With TPSSh, we obtain for PtS (P4_2/m) a calculated band gap of 0.97 eV. Experiment gives PtS (P42/mmc) an optical gap of 0.8 eV (300 K, direct). Calculations on RhPdZnAl (P4mm) with r2SCAN+D3(BJ)-ATM yield an atomic volume of 13.5 Å3/atom. With DFT-r2SCAN, we obtain for Cu3AsSe4 (P-43m) an atomic volume of 21.4 Å3/atom. Calculations on Sr3SSe2 (Immm) with DFT-r2SCAN (remark: without LO-TO splitting) yield a highest-frequency Γ mode without LO–TO splitting of 204 cm-1.